Relaxed structures from a DFT study of an N vacancy near the interface of Si3N4 on GaN(1-100)

They can include metastable forms and reference structures, such as a clean host or a free molecule. Learned potentials proposed many of the starting structures, and made any amorphous part.

A periodic cell (Ga160H36N299Si100, charge -2, net moment 1 μB), relaxed in HSE06:
595
Lattice="12.7344 10.3688 0 -12.7344 10.3688 0 -0.7444 -0.0573 24.4299" pbc="T T T"
H 7.715 9.907 0
Ga -8.146 12.576 0.4
Ga -4.963 12.952 0.433
Ga -1.788 2.433 0.543
Ga -1.792 12.807 0.529
Ga 4.683 12.774 0.459
Ga 7.786 12.948 0.455
N 4.561 14.809 0.525
N 4.566 4.575 0.552
N -11.348 9.55 0.592
N 1.435 9.645 0.633
N -1.91 4.458 0.746
N -5.043 4.588 0.692
N 1.255 4.745 0.683
N -1.874 9.693 0.686
N 10.838 9.678 0.695
Ga 1.465 12.893 0.669
N 1.293 14.916 0.703
N -5.04 14.973 0.696
N -7.851 9.56 0.779
N -1.904 14.822 0.752
Ga -8.164 7.701 0.921
Ga -1.9 7.729 0.931
Ga 1.27 7.7 0.887
Ga 4.554 7.745 0.923
N 4.736 9.695 0.855
Ga 1.288 18.047 0.92
Ga -1.891 18.09 0.934
Ga 1.603 2.544 0.951
Ga -5.023 7.693 0.952
Ga 7.718 7.71 0.966
N -4.917 9.623 0.964
N 7.772 9.649 0.983
Ga -0.186 10.337 1.524
Ga 12.567 10.332 1.508
N -6.447 12.323 1.545
N -3.388 12.316 1.535
N 9.322 12.315 1.548
N -0.25 1.901 1.579
Ga 2.944 5.151 1.565
Ga 3.031 10.333 1.644
Ga -9.537 10.494 1.622
N -0.194 12.289 1.562
N 3.096 12.294 1.608
N 6.251 12.349 1.584
Ga 2.951 15.48 1.576
Ga -3.456 5.129 1.733
Ga 6.083 5.132 1.669
Ga -0.302 5.176 1.699
N 2.911 7.13 1.745
Ga -3.364 10.381 1.729
Ga 9.361 10.377 1.738
Ga -3.462 15.499 1.735
Ga -0.289 15.5 1.695
Ga 6.108 15.466 1.685
N 2.92 17.417 1.747
N -6.614 7.017 1.842
N 6.113 7.08 1.84
Ga -6.479 10.394 1.762
Ga 6.222 10.412 1.795
N -0.316 17.451 1.85
N -3.452 7.065 1.875
N -0.33 7.134 1.856
N -3.447 17.438 1.879
Ga 2.792 2.588 3.238
Ga -0.243 2.531 3.436
N -0.216 9.732 3.433
Ga -6.613 12.932 3.396
Ga -3.423 12.92 3.432
Ga -0.227 12.903 3.437
Ga 3.016 12.918 3.45
Ga 9.326 12.92 3.445
N 2.966 14.868 3.448
N -0.216 20.072 3.424
N -3.439 4.493 3.547
N -0.261 4.498 3.516
N 2.953 4.578 3.459
N -9.757 9.651 3.479
N 2.973 9.707 3.486
Ga 6.174 12.925 3.46
N -6.616 14.879 3.5
N -3.436 14.861 3.547
N -0.251 14.852 3.519
N 6.124 14.859 3.515
Ga -6.613 7.745 3.608
Ga -3.431 7.749 3.64
Ga 2.932 7.734 3.561
Ga 9.309 7.746 3.646
Ga -0.265 7.771 3.622
Ga 6.126 7.753 3.618
N -6.575 9.705 3.574
N -3.385 9.714 3.551
N 6.164 9.718 3.594
N 9.352 9.709 3.558
Ga -0.256 18.123 3.616
Ga 2.937 18.092 3.559
N -8.255 12.324 4.294
N -1.832 1.924 4.41
N 1.319 1.918 4.427
Ga 1.359 5.152 4.402
Ga 4.519 5.155 4.414
Ga -11.349 10.344 4.354
Ga -1.784 10.349 4.423
Ga 1.372 10.347 4.385
Ga 4.547 10.344 4.446
Ga 10.966 10.345 4.418
Ga -8.214 10.368 4.395
N -5.011 12.304 4.393
N -1.818 12.297 4.393
N 1.389 12.3 4.376
N 4.584 12.294 4.42
N 7.75 12.297 4.421
Ga -5.036 15.514 4.447
Ga 1.365 15.5 4.402
Ga 4.533 15.512 4.428
Ga -1.833 5.142 4.459
Ga -5.025 5.151 4.458
N -8.208 7.087 4.492
N -5.028 7.101 4.528
N -1.843 7.101 4.538
N 1.34 7.117 4.488
N 4.523 7.121 4.497
N 7.71 7.101 4.53
Ga 7.763 10.35 4.473
Ga -4.991 10.356 4.454
Ga -1.833 15.506 4.456
N 1.348 17.449 4.481
N -1.836 17.46 4.535
Ga 1.359 2.559 6.239
N -11.369 9.696 6.227
N -8.197 9.72 6.249
N 1.368 9.706 6.239
Ga -8.212 12.939 6.173
Ga -5.01 12.935 6.243
Ga 1.377 12.926 6.236
Ga -1.812 2.551 6.261
N -5.02 4.514 6.296
N -1.835 4.505 6.302
N 1.363 4.518 6.264
N 4.541 4.523 6.264
Ga -1.837 7.74 6.343
Ga 1.356 7.744 6.303
Ga 7.715 7.743 6.339
Ga -8.202 7.762 6.298
Ga -5.022 7.752 6.335
Ga 4.534 7.751 6.314
N -4.991 9.707 6.278
N -1.792 9.7 6.268
N 4.54 9.71 6.28
N 7.747 9.701 6.291
N 10.945 9.696 6.267
Ga -1.815 12.922 6.252
Ga 4.566 12.936 6.264
Ga 7.742 12.934 6.271
N -5.02 14.884 6.287
N -1.83 14.871 6.298
N 1.375 14.877 6.26
N 4.546 14.885 6.277
Ga -1.831 18.107 6.34
Ga 1.36 18.111 6.292
Ga -6.603 10.362 7.143
N -0.221 1.919 7.212
Ga -3.431 5.142 7.225
Ga -0.225 5.136 7.197
Ga 2.954 5.152 7.193
Ga 6.123 5.153 7.208
N -6.618 7.118 7.242
N -3.438 7.097 7.25
N -0.235 7.095 7.226
N 2.943 7.111 7.226
N 6.12 7.112 7.247
Ga -12.931 10.334 7.181
Ga -9.793 10.35 7.156
Ga -3.394 10.34 7.165
Ga -0.203 10.334 7.187
Ga 2.945 10.347 7.179
Ga 9.35 10.336 7.173
Ga 6.145 10.353 7.167
N -9.774 12.306 7.176
N -6.616 12.317 7.169
N -3.409 12.294 7.186
N -0.21 12.288 7.188
N 2.965 12.303 7.191
N 6.149 12.308 7.216
N 9.332 12.291 7.206
Ga -3.432 15.508 7.217
Ga -0.221 15.504 7.191
Ga 2.96 15.525 7.199
Ga 6.129 15.532 7.218
N -3.432 17.462 7.249
N -0.228 17.458 7.221
N 2.948 17.478 7.219
N -0.219 4.489 9.041
Ga -0.248 7.725 9.045
Ga -9.787 7.759 9.036
Ga 2.947 7.753 9.044
N -9.781 9.715 9.002
N -6.592 9.731 8.965
N -3.397 9.683 8.982
N -0.188 9.684 9.029
N 2.955 9.712 9.016
N 6.147 9.724 8.981
N 9.34 9.68 8.989
Ga -3.401 12.922 9.036
Ga -0.2 12.905 9.044
Ga -9.759 12.952 9.016
Ga -6.592 12.96 9.032
Ga 2.975 12.954 9.032
N -0.215 14.856 9.034
Ga -0.245 18.095 9.04
N -0.188 20.05 9.027
Ga -0.202 2.535 9.056
Ga -3.396 2.552 9.053
N -3.447 4.502 9.071
N 2.976 4.534 9.05
Ga -3.456 7.727 9.076
Ga -6.611 7.773 9.067
Ga 6.127 7.766 9.072
Ga 6.157 12.962 9.066
N -6.597 14.904 9.056
N -3.447 14.87 9.063
N 2.978 14.903 9.053
N 6.139 14.907 9.063
Ga -3.452 18.093 9.076
N -1.85 7.051 9.945
Ga -1.807 10.291 9.905
Ga 10.932 10.29 9.909
Ga -8.176 10.403 9.86
Ga -4.989 10.353 9.861
Ga 4.562 10.401 9.871
Ga 7.752 10.35 9.873
Ga -1.829 15.464 9.945
N -1.846 17.418 9.944
N 1.348 17.464 9.948
N -1.796 1.876 9.983
N 1.414 1.911 9.994
Ga -1.83 5.096 9.953
Ga 1.373 5.132 9.961
Ga -5.032 5.157 10.043
Ga 4.568 5.173 10.008
N -8.207 7.131 9.983
N -5.049 7.109 10.038
N 1.346 7.095 9.952
N 4.529 7.128 9.986
N 7.689 7.106 10.04
Ga -11.341 10.324 9.985
Ga 1.392 10.323 9.992
N -1.797 12.248 9.966
N -4.99 12.317 9.979
N 1.411 12.279 9.993
N 7.753 12.315 10.003
N -8.189 12.362 10.001
N 4.547 12.361 10.011
Ga -5.034 15.522 10.036
Ga 1.373 15.504 9.959
Ga 4.57 15.548 10.012
N -4.98 9.688 11.632
N 7.756 9.685 11.642
N -8.125 9.782 11.637
N 4.612 9.78 11.645
N -1.789 9.59 11.689
N 10.944 9.587 11.692
Ga -1.764 2.458 11.834
Ga 1.457 2.524 11.837
N -1.836 4.401 11.761
N 1.403 4.469 11.788
Ga -1.903 7.645 11.766
Ga 1.294 7.735 11.755
Ga -8.254 7.826 11.782
Ga 4.484 7.823 11.783
Ga -1.765 12.831 11.82
Ga 1.455 12.896 11.835
Ga -4.946 12.965 11.842
N -1.836 14.773 11.753
N 1.403 14.841 11.785
Ga -1.902 18.013 11.765
Ga 1.295 18.106 11.752
N -5.08 4.549 11.91
N 4.606 4.618 11.88
Ga -5.086 7.765 11.892
Ga 7.65 7.761 11.894
N -11.303 9.694 11.853
N 1.43 9.694 11.857
Ga -8.174 13.039 11.864
Ga 4.562 13.041 11.871
Ga 7.793 12.964 11.862
N -5.081 14.917 11.904
N 4.605 14.989 11.881
Ga -6.514 10.415 12.537
Ga 6.223 10.415 12.547
N -0.303 6.962 12.64
Ga -3.38 10.15 12.612
Ga 9.356 10.146 12.622
N -6.565 12.336 12.639
N -0.301 17.335 12.642
Ga -0.237 4.96 12.714
N 2.853 7.1 12.706
Ga -12.965 10.248 12.747
Ga -0.232 10.251 12.746
N 6.168 12.336 12.651
Ga -0.238 15.335 12.709
N 2.851 17.472 12.709
N -0.096 1.853 12.759
Ga -3.406 4.959 12.793
Ga 2.943 5.163 12.764
N -3.467 6.942 12.766
Ga -9.6 10.335 12.763
Ga 3.135 10.334 12.767
N -3.358 12.111 12.78
N 9.378 12.105 12.796
N -0.1 12.227 12.751
Ga -3.407 15.329 12.786
Ga 2.941 15.538 12.763
N -3.466 17.311 12.768
N -6.736 7.373 12.932
N 5.999 7.371 12.936
Ga -6.619 5.302 13.041
Ga 6.115 5.298 13.043
N -9.703 12.298 12.985
N 3.031 12.3 12.981
H -6.57 12.515 13.643
H 6.158 12.513 13.655
N -8.89 9.166 14.134
N 3.845 9.164 14.137
H -0.76 9.878 14.141
H -0.767 20.243 14.138
Si -10.064 7.984 14.235
Si 2.674 7.979 14.229
N -3.768 9.198 14.196
N 8.963 9.197 14.207
Si -0.297 7.419 14.307
Si -0.295 17.795 14.309
N -3.429 3.883 14.376
N -0.3 4.046 14.359
N 3.172 4.346 14.417
Si -3.458 7.541 14.443
Si -7.279 8.552 14.351
Si 5.457 8.551 14.354
N -6.361 9.968 14.363
N 6.374 9.968 14.373
N -3.43 14.256 14.37
N -0.304 14.424 14.354
N 3.17 14.72 14.415
Si -3.458 17.91 14.445
Si -3.152 2.192 14.514
Si -0.101 2.384 14.467
Si -3.154 12.565 14.5
Si -0.104 12.762 14.458
N 1.061 8.445 14.616
N 1.059 18.825 14.624
Si -9.827 13.034 14.659
Si 2.909 13.038 14.651
N -1.854 7.508 14.966
N -6.72 15.367 14.993
N 6.016 15.37 14.988
N -1.854 17.879 14.965
N -1.565 1.777 15.123
N -1.569 12.153 15.113
Si -4.854 10.041 15.175
Si 7.88 10.041 15.189
N 1.401 2.145 15.41
N 0.287 6.291 15.435
N 1.399 12.519 15.395
N 0.289 16.67 15.44
Si 4.472 4.425 15.535
N -4.311 6.317 15.488
H -1.562 11.235 15.538
Si 4.475 14.798 15.528
N -4.315 16.688 15.49
H -1.56 0.862 15.554
N -4.146 11.598 15.613
N 8.589 11.596 15.631
N 2.882 7.149 15.69
N 2.877 17.53 15.701
N -7.16 7.577 15.752
N 5.576 7.576 15.755
N -8.479 13.03 15.827
N 4.266 13.03 15.808
Si -3.549 4.681 15.862
Si -0.355 4.823 15.861
H -1.798 7.27 15.949
Si -3.551 15.053 15.857
Si -0.359 15.202 15.855
Si -5.976 6.306 16.03
Si 6.757 6.304 16.037
H -1.797 17.655 15.951
Si 1.281 7.45 16.099
Si 1.276 17.832 16.112
N -1.952 4.849 16.521
N -5.033 9.033 16.527
N 7.699 9.042 16.547
H -5.405 13.892 16.481
H 7.331 13.89 16.482
N -1.956 15.236 16.515
Si -8.537 7.124 16.701
Si 4.198 7.119 16.698
H -6.008 8.794 16.671
H 6.727 8.785 16.68
N -4.47 3.556 16.886
N -10.509 10.476 16.916
N 2.227 10.482 16.899
N -4.469 13.922 16.88
N 4.264 5.378 16.992
N 4.266 15.748 16.987
H 1.578 4.876 17.136
Si 1.619 12.127 17.142
H 1.578 15.235 17.121
Si 1.622 1.752 17.162
N 0.643 4.5 17.247
N 0.641 14.864 17.234
Si -4.069 12.244 17.286
Si 8.662 12.248 17.302
Si -8.32 12.614 17.492
Si 4.42 12.616 17.474
N 0.807 8.027 17.573
H -2.813 9.767 17.55
H 9.911 9.774 17.592
N 0.808 18.396 17.597
N -6.119 6.254 17.884
N 6.608 6.257 17.893
Si -4.186 9.456 17.927
Si -11.688 9.727 17.894
Si 1.042 9.727 17.863
N -0.687 9.944 17.944
Si 8.533 9.464 17.953
N -7.941 10.968 18.019
N 4.784 10.976 18.024
N -0.683 20.314 17.969
Si -1.853 5.326 18.135
N -8.887 8.107 18.088
N 3.842 8.103 18.08
Si 3.432 9.85 18.102
Si -9.297 9.852 18.116
N 2.845 12.894 18.141
Si -1.863 15.715 18.13
N -9.89 12.874 18.18
N -7.11 13.664 18.234
N 5.629 13.663 18.224
N 0.244 1.993 18.29
N -2.629 2.109 18.288
Si 5.369 5.092 18.259
N -1.801 7.02 18.314
N -4.979 11.023 18.272
N 7.74 11.035 18.299
N 0.24 12.362 18.271
N -2.626 12.479 18.272
Si 5.373 15.463 18.252
N -1.805 17.406 18.338
Si -0.638 8.21 18.477
Si -0.631 18.586 18.515
Si -1.23 1.045 18.731
Si 0.387 3.694 18.744
Si -1.23 11.411 18.712
Si 0.372 14.063 18.727
H 2.341 6.192 18.868
N -4.247 8.062 18.933
H 2.344 16.566 18.874
N -3.382 5.124 18.984
N 8.465 8.068 18.959
Si -6.506 10.638 19.001
Si 6.21 10.646 19.022
N -3.392 15.503 18.972
N 2.096 9.863 19.239
N -1.157 14.584 19.233
N -1.146 4.204 19.252
Si -5.849 7.499 19.257
Si 6.86 7.506 19.276
N -10.625 9.874 19.264
Si -2.755 3.511 19.429
Si -3.174 6.834 19.396
Si 3.424 7.004 19.421
N -6.665 8.997 19.386
N 6.043 9.006 19.389
Si -2.767 13.885 19.406
Si -3.191 17.207 19.402
Si 3.424 17.381 19.427
N 4.77 5.856 19.715
N 4.771 16.227 19.709
Si 2.757 2.873 19.918
N 1.576 4.165 19.933
H -5.195 4.335 19.884
Si -6.922 13.14 19.903
Si 5.813 13.137 19.896
Si 2.762 13.265 19.865
N 1.567 14.543 19.911
H -5.21 14.725 19.894
N -0.129 8.378 20.08
H 5.365 8.937 20.143
N -0.112 18.77 20.117
H -7.32 8.936 20.162
N -1.689 10.82 20.357
N 11.058 10.839 20.377
Si 1.495 8.948 20.527
N -6.678 11.539 20.47
N 6.02 11.54 20.502
N -8.402 13.635 20.502
N 4.329 13.636 20.476
Si -11.22 8.983 20.574
N -5.76 14.208 20.58
N 6.988 14.188 20.572
N -9.904 7.843 20.827
N 2.826 7.847 20.811
N -3.255 2.828 20.949
N -3.275 13.198 20.924
H -0.58 3.273 20.997
N -2.723 6.889 21.008
N -5.795 7.19 20.974
N 6.884 7.232 21.001
N 2.137 12.202 21.024
H -0.669 13.742 20.966
N -2.759 17.25 21.018
Si 4.775 4.796 21.126
N -10.563 12.215 21.135
Si 4.774 15.163 21.106
H -5.676 6.228 21.25
H -2.029 6.169 21.227
Si -0.852 9.511 21.169
H -2.058 16.538 21.235
Si -0.838 19.902 21.202
H 6.914 6.27 21.297
H 2.825 11.595 21.448
Si 1.75 4.978 21.491
Si -2.108 12.075 21.55
N -0.629 12.896 21.52
Si 1.735 15.354 21.469
Si -2.095 1.705 21.591
N -0.6 2.494 21.644
H -9.811 11.713 21.601
N 0.698 9.802 21.807
N 3.352 5.214 21.89
N -12.031 9.845 21.855
Si -4.704 13.595 21.875
Si 8.038 13.589 21.881
N 3.341 15.537 21.869
Si 0.953 12.702 22.152
Si 0.987 2.322 22.293
Si -6.801 11.323 22.253
Si 5.89 11.375 22.299
N 1.162 6.403 22.36
Si -2.923 7.82 22.391
Si -5.753 8.228 22.42
Si 6.94 8.264 22.448
N 1.159 16.763 22.357
Si -2.954 18.194 22.393
H -1.164 3.926 22.465
Si 2.617 7.467 22.503
N -1.735 9.056 22.534
H -1.177 14.273 22.477
Si 2.61 17.819 22.518
N -1.764 19.427 22.531
N -4.191 9.014 22.633
N 8.513 9.028 22.645
N -6.939 9.523 22.591
N 1.205 3.947 22.696
N 5.744 9.588 22.669
N 1.186 14.3 22.66
N -7.15 15.231 22.68
N 5.577 15.199 22.672
N -1.293 4.876 22.831
N -4.286 4.594 22.852
N -5.595 12.448 22.882
N 7.12 12.466 22.902
N -4.285 14.963 22.856
N -1.291 15.213 22.859
N -10.042 9.157 23.112
N 2.678 9.201 23.104
N -8.255 11.53 23.191
N -2.584 11.684 23.186
N 10.12 11.68 23.208
N 4.432 11.621 23.299
Si 0.314 5.218 23.431
Si -2.885 10.014 23.383
Si 9.829 10.012 23.398
Si 1.211 10.095 23.393
Si 0.317 15.581 23.442
Si 4.062 15.625 23.422
Si -5.744 5.311 23.516
Si 4.081 5.324 23.451
Si -8.489 9.84 23.484
Si 4.184 9.917 23.535
Si -11.492 10.093 23.457
Si -5.738 15.696 23.525
Si -2.782 5.155 23.579
N -5.827 7.005 23.633
N 3.784 6.977 23.64
N 6.904 7.027 23.647
N 1.02 11.773 23.562
Si -2.787 15.522 23.583
N -2.843 6.817 23.736
N -9.006 6.877 23.671
N -11.646 11.783 23.727
N -2.844 17.184 23.735
H -0.012 7.051 23.977
H -0.027 17.08 24.134
H -5.732 9.821 24.411
